the (100) HfPTe surface [Immm] (film thickness 10.8 Å) was studied in DFT (PBEsol), where its density of states N(E) averaged over approximately EF ± 0.2 eV equals 0.299 states/eV per atom.
the (010) LaRu2B2 surface [Fddd] (film thickness 9.1 Å) was studied in DFT (r2SCAN), where its density of states N(E) averaged over approximately EF ± 0.2 eV equals 0.561 states/eV per atom.
The (100) surface of Ir3Zn7 [C2/m] (13.3 Å film) was studied in DFT (PBEsol), where its density of states N(E) averaged over approximately EF ± 0.2 eV equals 0.328 states/eV per atom.
the (10-10) Sc3PtZn3Si2 surface [P-62m] (film thickness 5.6 Å) was studied in DFT (PBEsol), where its density of states N(E) averaged over approximately EF ± 0.2 eV equals 0.503 states/eV per atom.
Within DFT (PBEsol), the (010) surface of HfZr2TiN4 [C2/m] (7.9 Å film) is found to have a density of states N(E) averaged over approximately EF ± 0.2 eV of 0.513 states/eV per atom.
Within r²SCAN+SOC, the (110) MgZr2Pt surface [P4mm] (film thickness 9.4 Å) is found to have a density of states N(E) averaged over approximately EF ± 0.2 eV of 0.781 states/eV per atom.
Within DFT (PBEsol), a (010) thin film of NiCu2Al2 (~7 Å thick ({001} of the parent tetragonal lattice), outermost Al replaced by Ga) is found to have a density of states N(E) averaged over approximately EF ± 0.2 eV of 0.377 states/eV per atom.
Within GAM, the (100) SrPtGa3 surface [Cmcm] (film thickness 12.6 Å) (remark: doubtful) is found to have a density of states N(E) averaged over approximately EF ± 0.2 eV of 0.385 states/eV per atom.
the (001) ε-Cu3Sn surface [Pmmn] (film thickness 14.3 Å) was studied in HSEsol, where its density of states N(E) averaged over approximately EF ± 0.2 eV equals 0.270 states/eV per atom.
The (101) surface of La3Cu4P4O2 [I4/mmm] (11.8 Å film) was studied in r²SCAN+rVV10, where its density of states N(E) averaged over approximately EF ± 0.2 eV equals 0.296 states/eV per atom.
Within DFT (r2SCAN), the (100) Mg4Zr5 surface [I4/mmm] (film thickness 18.8 Å) is found to have a density of states N(E) averaged over approximately EF ± 0.2 eV of 1.067 states/eV per atom.
The (11-20) surface of ZrNbAlC [P-6m2] (7.9 Å film) was studied in hybrid DFT (HSE06), where its density of states N(E) averaged over approximately EF ± 0.2 eV equals 0.414 states/eV per atom.
Within rVV10, MgGaAs [C2] is found to have a density of states N(E) averaged over approximately EF ± 0.2 eV of 0.039 states/eV per atom.
the (010) Pt2AuZn6 surface [C2/m] (film thickness 3.8 Å) was studied in hybrid DFT (HSE06), where its density of states N(E) averaged over approximately EF ± 0.2 eV equals 0.259 states/eV per atom.
the (110) Sc4RhGa3 surface [P4/mmm] (film thickness 11.6 Å) was studied in hybrid DFT (HSE06) (remark: doubtful), where its density of states N(E) averaged over approximately EF ± 0.2 eV equals 0.470 states/eV per atom.
Within LDA+SOC, Co3Ge2 [R-3m] is found to have a density of states N(E) averaged over approximately EF ± 0.2 eV of 1.188 states/eV per atom, a largest local magnetic moment (spin contribution) of 0.175 Bohr magnetons and a max. abs. orbital moment on a single atom of 0.006 Bohr magnetons.
Within hybrid DFT (HSE06), the (110) surface of Hf2VZn [P4/mmm] (20.8 Å film) is found to have a density of states N(E) averaged over approximately EF ± 0.2 eV of 0.466 states/eV per atom, a spin polarization near the Fermi level of -19.78 % and a largest local magnetic moment (spin contribution) of 2.376 Bohr magnetons.
Within TASK, TaFe2Pt [I-4m2] is found to have a density of states N(E) averaged over approximately EF ± 0.2 eV of 0.600 states/eV per atom, a mean carrier speed at the Fermi energy of 3.694 10⁵ m/s, a spin polarization near the Fermi level of -53.46 % and a largest local magnetic moment (spin contribution) of 2.666 Bohr magnetons.
The (010) surface of TiRuSi [Pnma] (7.9 Å film) was studied in r²SCAN+D3(BJ)+SOC, where its density of states N(E) averaged over approximately EF ± 0.2 eV equals 0.705 states/eV per atom.
the (110) NbRuNiAl surface [F-43m] (film thickness 6.4 Å) was studied in HISS, where its density of states N(E) averaged over approximately EF ± 0.2 eV equals 0.381 states/eV per atom.
the (100) Hf3RhCo2 surface [Cmmm] (film thickness 9.0 Å) was studied in DFT (r2SCAN), where its density of states N(E) averaged over approximately EF ± 0.2 eV equals 0.581 states/eV per atom.
the (010) Sc2HfNiCu2Al3 surface [Amm2] (film thickness 12.0 Å) was studied in r²SCAN+rVV10, where its density of states N(E) averaged over approximately EF ± 0.2 eV equals 0.590 states/eV per atom.
A (100) thin film of HfTi2O (~9 Å thick, indexed on the ordered crystal's axes) was studied in DFT (r2SCAN), where its density of states N(E) averaged over approximately EF ± 0.2 eV equals 0.737 states/eV per atom.
Within DFT (r2SCAN), a (100) film of BaGa3Al (about 11 Å thick, with Mg for the outermost Al) (remark: doubtful) is found to have a density of states N(E) averaged over approximately EF ± 0.2 eV of 0.453 states/eV per atom.
Within DFT (r2SCAN), the (100) FeCoPt4Ni2 surface [I4/mmm] (film thickness 5.7 Å) is found to have a density of states N(E) averaged over approximately EF ± 0.2 eV of 0.915 states/eV per atom, a spin polarization near the Fermi level of -62.03 % and a largest local magnetic moment (spin contribution) of 3.491 Bohr magnetons.
Within DFT (PBEsol), the (100) HfVO4 surface [Pmmm] (film thickness 7.7 Å) is found to have a density of states N(E) averaged over approximately EF ± 0.2 eV of 0.354 states/eV per atom, a spin polarization near the Fermi level of 94.44 % and a largest local magnetic moment (spin contribution) of 1.014 Bohr magnetons.
Within hybrid DFT (HSE06), the (110) Nb3Ir4Zn surface [P4/mmm] (film thickness 6.1 Å) is found to have a density of states N(E) averaged over approximately EF ± 0.2 eV of 0.716 states/eV per atom.
The (100) surface of Ca2MgPt2 [Immm] (4.3 Å film) was studied in HSEsol (remark: doubtful), where its density of states N(E) averaged over approximately EF ± 0.2 eV equals 0.418 states/eV per atom.
Within DFT (r2SCAN), the (110) surface of MgLa3Y2 [P4/mmm] (10.3 Å film) is found to have a density of states N(E) averaged over approximately EF ± 0.2 eV of 1.449 states/eV per atom.
Within DFT (PBEsol), the (110) surface of Pt2Ni5Ga2 [C2/m] (6.8 Å film) is found to have a density of states N(E) averaged over approximately EF ± 0.2 eV of 1.449 states/eV per atom.
MgAg4Al2 [R-3m] was studied in WC, where its density of states N(E) averaged over approximately EF ± 0.2 eV equals 0.280 states/eV per atom.
A (110) thin film of Co2Pt2NiAl (approx. thickness 8 Å, Cu instead of the outermost Al) was studied in DFT (LDA), where its density of states N(E) averaged over approximately EF ± 0.2 eV equals 1.324 states/eV per atom, its spin polarization near the Fermi level equals -50.44 % and its largest local magnetic moment (spin contribution) equals 1.893 Bohr magnetons.